Calculated properties

optB88-vdW predicts that Zn₅S₄Se (I4̄m2, No. 119) (+2.4% biaxial strain in the (001) plane) has a mean electron effective mass of 0.15 electron masses.
PBE predicts that lanarkite-type MoPb₂O₅ (+1% uniaxial strain along [010]) (remark: doubtful) has a mean electron effective mass of 1.12 electron masses.
SCAN predicts that GeSi₃C₃Sn (C2, No. 5) (+4.5% biaxial strain in the (001) plane) has a mean electron effective mass of 0.22 electron masses.
LDA predicts that α-TiNBr (+1.5% biaxial strain in the (001) plane, other dimensions held) (remark: doubtful: the result may have an error that comes from the set-up or the analysis) has a mean electron effective mass of 0.21 electron masses.